Computed values

Task: estimate the r2SCAN meta-GGA result for a 2D form of Ga₂Se₃ (space group C2/m) (number of layers: 2).
Answer: electron effective mass 0.21 electron masses

Q: What does HSE06 hybrid DFT give for Co substituting for Rh in TiIr6Rh (space group Fm-3m) (1 in 4) (remark: doubtful)?
A: The substitution energy is 0.21 eV.

Task: estimate the r2SCAN meta-GGA result for a C_{N} center (site 5 of 8) in ZnN₆ (space group P1) (site fraction 1/24).
Answer: net spin moment of the cell 1 μB and largest spin moment on one atom 0.300 μB

Q: What does DFT (PBEsol) give for the (1 1 0) face of PdAuIn₂ (space group Fm3̄m) (d_slab = 7.0 Å)?
A: The work function is 4.54 eV.

Q: What does MACE-MPA-0 (machine-learned potential) give for an Al_{Sn} center (site 2 of 2) in ScRu₄Sn₃ (space group I4/mmm) (site fraction 1/12)?
A: The substitution energy is -0.84 eV.

Task: estimate the r2SCAN meta-GGA result for AuNiSb (space group F4̄3m).
Answer: lattice constant a 6.032 Å

Task: estimate the r2SCAN meta-GGA result for Si substituting for C in Ta3Al2C (space group P4132) (1 in 4).
Answer: lattice constant a 7.171 Å, mean distance from the doped site to its 6 nearest neighbours 2.429 Å and change in volume per atom 4.671 %

Q: What does HSE06 hybrid DFT give for an Au_{Ge} center in rhombohedral GeTe (site fraction 1/16) (remark: doubtful: it includes the strain energy of another functional's geometry)?
A: The substitution energy is 0.42 eV.

Task: estimate the DFT (PBEsol) result for the (110) surface of Fe5Co2Pt2Ni (space group P4mm) (5.7 Å film).
Answer: largest spin moment on one atom 3.193 μB

Q: What does DFT (PBEsol) give for MnAu₂Ag₆ (space group C2/m)?
A: The longitudinal speed of sound in a polycrystal is 3.790 km/s, the transverse speed of sound in a polycrystal is 1.702 km/s and the elastic Debye temperature is 224.6 K.

Q: What does DFT (PBEsol) give for CoFe (space group Pm3̄m)?
A: The spin polarisation near the Fermi level is -66.19 % and the largest spin moment on one atom is 2.692 μB.
As measured, CoFe (Pm-3m) has an ordered moment of 2.9 μB (for Fe).

Q: What does MACE-MPA-0 (machine-learned potential) give for Ag₂CuIn₄ (space group C2/m)?
A: The volume is 22.0 Å³ per atom.

Task: estimate the r2SCAN meta-GGA result for a neutral V_{C} center (site 1 of 2) in TiTaC (space group R3m) (24-atom host supercell).
Answer: mean outward shift of the defect site's first shell of neighbours 0.027 Å and largest shift of a host atom 0.086 Å

Task: estimate the r2SCAN meta-GGA result for Hf₂ScPdCu₂Zn₃ (space group Amm2) (remark: doubtful: it includes the strain energy of another functional's geometry).
Answer: energy of mixing from Hf3PdCu2Zn3 and Sc3PdCu2Zn3 in the P-62m structure 1.906 meV/atom

Task: estimate the DFT (PBEsol) result for Cl substituting for C in Mg2C (space group Fm-3m) (1 in 16) (remark: doubtful).
Answer: substitution energy 0.85 eV

Task: estimate the r²SCAN+SOC result for a Mo_{Ti} center in β-Ti₃Au (site fraction 1/24).
Answer: substitution energy 0.26 eV

Task: estimate the PBEsol+SOC result for the (112̄0) face of Li₂UN₂ (space group P3̄m1) (d_slab = 3.4 Å).
Answer: work function 2.66 eV

Q: What does r2SCAN meta-GGA give for Cd₂Ge₂AsP₃ (space group C2)?
A: The calculated band gap is 0.93 eV.

Task: estimate the AM05 result for Sr₄Al₃Ga₃ (space group Amm2) (remark: doubtful: it includes the strain energy of another functional's geometry).
Answer: energy of mixing from Sr2Ga3 and Sr2Al3 in the Cmcm structure -1.489 meV/atom

Task: estimate the DFT (PBEsol) result for a neutral In_{Sn} center in Sr₂PdIn₂Sn₄ (space group I4/mmm) (pure-element reservoirs, 36-atom supercell).
Answer: formation energy 0.00 eV

Q: What does HSE06+D3(BJ) give for La₂Te₅ (space group Cmcm)?
A: The density of states within about 0.4 eV of the Fermi level is 0.187 states/eV per atom.

Q: What does DFT (PBEsol) give for a Bi_{Pb} center (site 2 of 3) in Pb₃Sn₂HgTe₆ (space group Pm) (site fraction 1/6)?
A: The substitution energy is 0.23 eV.

Task: estimate the DFT (PBEsol) result for the (112̄0) face of ZrCuSn (space group P6̄m2) (d_slab = 8.8 Å).
Answer: density of states within about 0.2 eV of the Fermi level 0.577 states/eV per atom

Task: estimate the HLE17 result for Na3TeH (space group P63/mmc).
Answer: calculated widest gap near the Fermi level 3.369 eV and calculated gap between filled and empty levels 3.369 eV